DFT results

Q: What does r2SCAN+rVV10 give for C3H12BN in R3m?
A: The density of states effective mass for electrons is 1.8 m_e, the 300 K effective density of conduction-band states N_C is 5.9e+19 cm⁻³, the splitting between the lowest and second-lowest conduction bands is 1.18 eV, the valence-band hole effective mass is 5.1 m_e, the valence-band density-of-states effective mass is 16 m_e and the N_v at 300 K is 1.6e+21 cm⁻³.

Q: What does r2SCAN give for monoclinic Cu3Mg3(AsO4)4 in P2_1/c, #14?
A: The density of states effective mass for electrons is 8.2 m_e, the 300 K effective density of conduction-band states N_C is 5.9e+20 cm⁻³, the separation between the lowest conduction band and the next one of the same spin is 0.00 eV, the energy distance to the bottom of the conduction band of opposite spin is 0.07 eV, the valence-band hole effective mass is 7.0 m_e and the valence-band density-of-states effective mass is 8.7 m_e.

Task: estimate the r2SCAN result for orthorhombic CsMgAlF6 in Imma, #74.
Answer: density of states effective mass for electrons 0.49 m_e, 300 K effective density of conduction-band states N_C 8.5e+18 cm⁻³, splitting between the lowest and second-lowest conduction bands 1.57 eV, valence-band hole effective mass 12 m_e, valence-band density-of-states effective mass 15 m_e and N_v at 300 K 1.5e+21 cm⁻³

Task: estimate the r2SCAN result for tetragonal NaYbMo2O8 in I-4, #82.
Answer: density of states effective mass for electrons 27 m_e, 300 K effective density of conduction-band states N_C 3.4e+21 cm⁻³, separation between the lowest conduction band and the next one of the same spin 2.65 eV, energy distance to the bottom of the conduction band of opposite spin 2.66 eV, valence-band hole effective mass 3.4 m_e and valence-band density-of-states effective mass 3.7 m_e

Q: What does r2SCAN give for orthorhombic AgCrZrS4 in Imma, #74?
A: The density of states effective mass for electrons is 0.56 m_e, the 300 K effective density of conduction-band states N_C is 1.1e+19 cm⁻³, the separation between the lowest conduction band and the next one of the same spin is 0.02 eV, the valence-band hole effective mass is 0.99 m_e, the valence-band density-of-states effective mass is 1.3 m_e and the N_v at 300 K is 3.8e+19 cm⁻³.

Task: estimate the r2SCAN result for KGd(CO3)2 in C2/c.
Answer: density of states effective mass for electrons 43 m_e, 300 K effective density of conduction-band states N_C 7.1e+21 cm⁻³, separation between the lowest conduction band and the next one of the same spin 0.01 eV, valence-band hole effective mass 4.0 m_e, valence-band density-of-states effective mass 5.5 m_e and N_v at 300 K 3.2e+20 cm⁻³

Task: estimate the r2SCAN result for monoclinic Tl2PaF7 in C2/c, #15.
Answer: density of states effective mass for electrons 27 m_e, 300 K effective density of conduction-band states N_C 3.5e+21 cm⁻³, splitting between the lowest and second-lowest conduction bands 0.00 eV, valence-band hole effective mass 2.1 m_e, valence-band density-of-states effective mass 3.3 m_e and N_v at 300 K 1.5e+20 cm⁻³

Task: estimate the r2SCAN+U+rVV10 result for rhombohedral Mn3GeBr8 in R-3m, #166.
Answer: density of states effective mass for electrons 2.1 m_e, 300 K effective density of conduction-band states N_C 7.6e+19 cm⁻³, separation between the lowest conduction band and the next one of the same spin 0.00 eV, valence-band hole effective mass 2.6 m_e, valence-band density-of-states effective mass 6.7 m_e and N_v at 300 K 4.3e+20 cm⁻³

Q: What does r2SCAN+rVV10 give for triclinic C12H20Cl8N2Ni3O2 in P-1, #2?
A: The density of states effective mass for electrons is 10 m_e, the 300 K effective density of conduction-band states N_C is 8.4e+20 cm⁻³, the separation between the lowest conduction band and the next one of the same spin is 0.11 eV, the valence-band hole effective mass is 44 m_e, the valence-band density-of-states effective mass is 12 m_e and the N_v at 300 K is 1.1e+21 cm⁻³.

Task: estimate the r2SCAN result for Ac3NpO6Cl3 in P63/m.
Answer: density of states effective mass for electrons 4.2 m_e, 300 K effective density of conduction-band states N_C 2.2e+20 cm⁻³, separation between the lowest conduction band and the next one of the same spin 0.22 eV, valence-band hole effective mass 12 m_e, valence-band density-of-states effective mass 9.4 m_e and N_v at 300 K 7.2e+20 cm⁻³

Q: What does r2SCAN+rVV10 give for monoclinic CuMgInTe3 in Cm, #8?
A: The density of states effective mass for electrons is 0.13 m_e, the 300 K effective density of conduction-band states N_C is 1.2e+18 cm⁻³, the splitting between the lowest and second-lowest conduction bands is 1.60 eV, the valence-band hole effective mass is 0.55 m_e, the valence-band density-of-states effective mass is 1.3 m_e and the N_v at 300 K is 3.6e+19 cm⁻³.

Q: What does r2SCAN give for trigonal CsSmW2O8 in P-3m1, #164?
A: The density of states effective mass for electrons is 2.4 m_e, the 300 K effective density of conduction-band states N_C is 9.2e+19 cm⁻³, the splitting between the lowest and second-lowest conduction bands is 0.00 eV, the valence-band hole effective mass is 5.4 m_e, the valence-band density-of-states effective mass is 12 m_e and the N_v at 300 K is 1.1e+21 cm⁻³.

Q: What does r2SCAN+U give for monoclinic SrCa3V4O12 in Pm, #6?
A: The density of states effective mass for electrons is 1.3 m_e, the 300 K effective density of conduction-band states N_C is 3.9e+19 cm⁻³, the separation between the lowest conduction band and the next one of the same spin is 0.62 eV, the valence-band hole effective mass is 5.1 m_e, the valence-band density-of-states effective mass is 12 m_e and the N_v at 300 K is 1e+21 cm⁻³.

Q: What does r2SCAN give for Cs2Cu(CO3)2 in C2/m?
A: The density of states effective mass for electrons is 12 m_e, the 300 K effective density of conduction-band states N_C is 9.8e+20 cm⁻³, the separation between the lowest conduction band and the next one of the same spin is 2.80 eV, the valence-band hole effective mass is 3.5 m_e, the valence-band density-of-states effective mass is 12 m_e and the N_v at 300 K is 9.8e+20 cm⁻³.

Task: estimate the r2SCAN result for orthorhombic Cd2SiAs4 in Pnma, #62.
Answer: density of states effective mass for electrons 1.1 m_e, 300 K effective density of conduction-band states N_C 2.8e+19 cm⁻³, splitting between the lowest and second-lowest conduction bands 0.00 eV, valence-band hole effective mass 0.39 m_e, valence-band density-of-states effective mass 0.46 m_e and N_v at 300 K 7.8e+18 cm⁻³

Task: estimate the r2SCAN+rVV10 result for tetragonal Sr4SCl6 in P4_2/nmc, #137.
Answer: density of states effective mass for electrons 0.43 m_e, 300 K effective density of conduction-band states N_C 7.1e+18 cm⁻³, splitting between the lowest and second-lowest conduction bands 0.59 eV, valence-band hole effective mass 36 m_e, valence-band density-of-states effective mass 22 m_e and N_v at 300 K 2.6e+21 cm⁻³

Task: estimate the r2SCAN+U result for Ba2La2CoW2O12 in R-3m.
Answer: density of states effective mass for electrons 1.5 m_e, 300 K effective density of conduction-band states N_C 4.6e+19 cm⁻³, separation between the lowest conduction band and the next one of the same spin 0.19 eV, energy distance to the bottom of the conduction band of opposite spin 0.14 eV, valence-band hole effective mass 3.6 m_e and valence-band density-of-states effective mass 6.2 m_e

Q: What does r2SCAN+U give for triclinic Zr11VO24 in P1, #1?
A: The density of states effective mass for electrons is 8.3 m_e, the 300 K effective density of conduction-band states N_C is 6e+20 cm⁻³, the separation between the lowest conduction band and the next one of the same spin is 0.07 eV, the energy distance to the bottom of the conduction band of opposite spin is 0.73 eV, the valence-band hole effective mass is 32 m_e and the valence-band density-of-states effective mass is 10 m_e.

Task: estimate the r2SCAN+rVV10 result for C18H20Cl6N2Si2 in P-1.
Answer: density of states effective mass for electrons 3.4 m_e, 300 K effective density of conduction-band states N_C 1.6e+20 cm⁻³, splitting between the lowest and second-lowest conduction bands 0.12 eV, valence-band density-of-states effective mass 17 m_e, N_v at 300 K 1.8e+21 cm⁻³ and energy offset between the first and second valence bands 1.06 eV

Task: estimate the r2SCAN+U+rVV10 result for trigonal CsCrVCl6 in P312, #149.
Answer: density of states effective mass for electrons 15 m_e, 300 K effective density of conduction-band states N_C 1.5e+21 cm⁻³, separation between the lowest conduction band and the next one of the same spin 0.00 eV, energy distance to the bottom of the conduction band of opposite spin 1.37 eV, valence-band hole effective mass 49 m_e and valence-band density-of-states effective mass 16 m_e

Task: estimate the r2SCAN+rVV10 result for C38H32F2N2Si2 in P-1.
Answer: density of states effective mass for electrons 4.2 m_e, 300 K effective density of conduction-band states N_C 2.1e+20 cm⁻³, splitting between the lowest and second-lowest conduction bands 1.44 eV, valence-band hole effective mass 29 m_e, valence-band density-of-states effective mass 12 m_e and N_v at 300 K 1e+21 cm⁻³

Q: What does r2SCAN+U give for γII-lithium manganese orthosilicate?
A: The density of states effective mass for electrons is 0.51 m_e, the 300 K effective density of conduction-band states N_C is 9e+18 cm⁻³, the separation between the lowest conduction band and the next one of the same spin is 1.00 eV, the valence-band hole effective mass is 22 m_e, the valence-band density-of-states effective mass is 14 m_e and the N_v at 300 K is 1.3e+21 cm⁻³.

Task: estimate the r2SCAN result for tetragonal Sr2PtN2 in I4/mmm, #139.
Answer: density of states effective mass for electrons 2.9 m_e, 300 K effective density of conduction-band states N_C 1.3e+20 cm⁻³, separation between the lowest conduction band and the next one of the same spin 0.14 eV, valence-band hole effective mass 0.71 m_e, valence-band density-of-states effective mass 1.4 m_e and N_v at 300 K 4.1e+19 cm⁻³

Task: estimate the r2SCAN result for tetragonal Ba5Au2O8 in I4/mmm, #139.
Answer: density of states effective mass for electrons 0.65 m_e, 300 K effective density of conduction-band states N_C 1.3e+19 cm⁻³, splitting between the lowest and second-lowest conduction bands 0.82 eV, valence-band hole effective mass 2.1 m_e, valence-band density-of-states effective mass 2.6 m_e and N_v at 300 K 1e+20 cm⁻³